{"compound": "Cs2Mn3S4", "space_group": "C222", "method": "DFT-r2SCAN", "crystal density [g cm⁻³]": 3.91, "E_coh [eV atom⁻¹]": 3.86, "experiment": "Cs2Mn3S4 (orthorhombic, Ibam): density 3.83 g/cm³ (single crystal, pycnometry)"}
{"compound": "calcium ferrite", "space_group": "P2_1/m", "method": "r²SCAN+U", "magnetic moment [μ_B/atom]": 0.0}
{"compound": "BaAs3", "space_group": "C2/m", "method": "DFT-r2SCAN", "magnetic moment [μ_B/atom]": 0.0}
{"compound": "BaMnFeAs2", "space_group": "I-4m2", "method": "DFT-r2SCAN", "crystal density [g cm⁻³]": 5.90, "E_hull (compound itself excluded from the hull) [meV atom⁻¹]": 51, "E_coh [eV atom⁻¹]": 3.92, "total density of states (TDOS) at EF [per eV per atom]": 0.43}
{"compound": "scheelite-type CaZnF4", "method": "DFT-HSE06", "calculated direct gap Eg^dir [eV]": 7.84}
{"compound": "Al3PSe3", "space_group": "Cc", "method": "DFT-r2SCAN", "formation energy per atom [eV atom⁻¹]": -0.9}
{"compound": "Mn9O8Cl2", "space_group": "P-4m2", "method": "r²SCAN+U", "crystal density [g cm⁻³]": 4.02, "E_hull (compound itself excluded from the hull) [meV atom⁻¹]": 34}
{"compound": "Cs2Pd", "space_group": "Pnma", "system": "no spin", "method": "r²SCAN+rVV10", "calculated direct gap Eg^dir [eV]": 1.38}
{"compound": "CsNaThF6", "space_group": "P-3", "method": "DFT-r2SCAN", "modulus of elasticity in shear [GPa]": 15.7, "Young's modulus of elasticity [GPa]": 42}
{"compound": "KAuBr2", "space_group": "Pnma", "method": "DFT-HSE06", "calculated bandgap energy [eV]": 4.2}
{"compound": "Rb3OI", "space_group": "Pm-3m", "method": "r²SCAN+rVV10", "formation energy per atom [eV atom⁻¹]": -1.4}
{"compound": "LiMnCrF6", "space_group": "P321", "method": "r²SCAN+U", "maximum on-site magnetic moment [Bohr magnetons]": 4.24, "magnetic polarization J [T]": 0.45, "energy of the lowest non-ferromagnetic order relative to the ferromagnetic state [meV per magnetic atom]": -4, "experiment": "LiMnCrF6 (phase not stated): saturation moment per atom 0.456 μB (4.2 K)"}
{"compound": "cesium hexafluorozirconate", "space_group": "Fm-3m", "method": "DFT-HSE06", "formation energy per atom [eV atom⁻¹]": -3.5}
{"compound": "FeCuAl2", "space_group": "Fm-3m", "method": "DFT-r2SCAN", "formation energy per atom [eV atom⁻¹]": -0.2}
{"compound": "K2S3O10", "space_group": "C2", "method": "DFT-r2SCAN", "formation energy per atom [eV atom⁻¹]": -1.6}
{"compound": "AgCr2OF5", "space_group": "P4/mbm", "method": "r²SCAN+U", "formation energy per atom [eV atom⁻¹]": -2.4}
{"compound": "Cs6AuSbTe", "space_group": "P212121", "method": "r²SCAN+rVV10", "formation energy per atom [eV atom⁻¹]": -0.7}
{"compound": "chalcopyrite CdGeP2", "space_group": "I-42d", "method": "r²SCAN+rVV10", "formation energy per atom [eV atom⁻¹]": -0.2, "experiment": "formation enthalpy -97.2 kJ/mol"}
{"compound": "Lu2Ni12P7", "space_group": "P-6", "method": "DFT-r2SCAN", "magnetic moment [μ_B/atom]": 0.0}
{"compound": "stannite-type CuZn2InS4", "method": "DFT-HSE06", "calculated direct gap Eg^dir [eV]": 2.09}
{"compound": "beta-thorium(IV) chloride", "method": "DFT-PBE", "formation energy per atom [eV atom⁻¹]": -2.2, "experiment": "formation enthalpy -1186.2 kJ/mol, or -2.4588 eV/atom (298 K)"}
{"compound": "Lu3ZrRh4", "space_group": "Im-3m", "method": "DFT-PBE", "average volume per atom [Å3/atom]": 19}
{"compound": "Tl3ScF6", "space_group": "P2_1/c", "method": "DFT-r2SCAN", "crystal density [g cm⁻³]": 6.71, "E_hull (compound itself excluded from the hull) [meV atom⁻¹]": 0, "E_coh [eV atom⁻¹]": 4.42}
{"compound": "B1 cesium fluoride", "method": "PBE0", "calculated direct gap Eg^dir [eV]": 8.29, "crystal density [g cm⁻³]": 4.52, "experiment": "density 4.638 g/cm³ (NaCl structure, 298 K, X-ray density, X-ray diffraction)"}